First-principles data

At the r2SCAN+rVV10 level, one aluminum atom on an unsupported hexagonal BN monolayer with a 21.8° tilt boundary of five- and seven-membered rings, with B-B bonds (at the saddle point for penetration through the sheet) shows an E_def of the sheet of 6.53 eV. According to ωB97M-V//PBE0-D3(BJ), the gas-phase reaction SbCl2(OSiMe3) → SbCl2 + OSiMe3 (remark: not checked against measurements) has a BDE at 298 K of 372.9 kJ mol⁻¹, a Δ_rG (298 K, 1 bar) of 318 kJ mol⁻¹, a Δ_rG (500 K, 1 bar) of 278 kJ mol⁻¹ and a Δ_rG (700 K, 1 bar) of 239 kJ mol⁻¹. At the DFT (r2SCAN) level, a pair of substitutional Ti and S atoms on the Cu sublattice of Cu (copper) in Fm-3m (108 atoms in the defect-free supercell) shows a d(Ti–S) in the lowest-energy structure found of 2.40 Å. According to rev-vdW-DF2, Ni_2 cluster on the clean GaAs(110) surface (lowest-energy configuration found, surface reaction allowed) (remark: the same calculation in r2SCAN+rVV10 missed its lab check; an atom lies within the surface; it reacts with the surface, and a lower structure may well be missing) has a binding energy per atom relative to isolated adatoms (positive = bound) of 0.02 eV and a per-atom energy with the bulk metal as zero of 0.95 eV. At the r2SCAN+rVV10 level, a N interstitial defect (N(i)) in ordered InAs0.25P0.75 in P-43m (ordered phase of the alloy) shows a d_min(N–P), q = 0 of 1.63 Å. According to r2SCAN+rVV10, the reaction [C4H9O3P]H* + HfI4 → [C4H9O3P]HfI3* + HI at a full inhibitor layer of butylphosphonic acid (bound by BuPO3H2 + OH* → PC4H10O3* + H2O; 3.4 per nm²) on amorphous SiO2 surface with an OH density of 4.1 nm⁻² (surface cell area 1.45 nm²) (remark: not checked against measurements; a chelated product may be lower; one patch of a glass that a learned potential made; the slab has a lower form) has a final-state energy with products adsorbed, relative to reactants at infinite separation of -1.64 eV and a reaction energy to the fully separated products, referenced to the separated reactants of -1.08 eV. According to rev-vdW-DF2//r2SCAN+rVV10, the etch step *CoCl + *Cl → CoCl2(g) (the Co is an adatom, and takes Cl from the terrace) on Co(0001) with 1.2 Cl per nm² on its terrace (0.84 nm² cell) (remark: not checked against measurements; the open-shell product is less sure) has a reaction energy including product desorption of 3.30 eV and an energy of the desorbed gaseous product relative to its adsorbed state of 3.23 eV. At the DFT-PBEsol level, Ti-alloyed polar Pca2₁ HfO2 with Ti on 9.38% of cation sites (zero stress, one Hf29Ti3O64 special quasirandom structure (SQS)) (remark: not checked against measurements) shows an ε_∞ (mean) of 5.36.